{"compound": "L12 hafnium trialuminide", "method": "r²SCAN", "remark": "with spin-orbit coupling", "energy above the convex hull of competing phases [meV per atom]": 31}
{"compound": "LiMgAuAl2O5", "space_group": "P2_1/m", "method": "r2SCAN+rVV10", "remark": "with spin-orbit coupling", "energy above the convex hull of competing phases [meV per atom]": 91}